1. Pt1 Ru1 [P-6m2]: SCAN density of states N(E) averaged over approximately E$_{F}$ ± 0.4 eV 1.340 states/eV per atom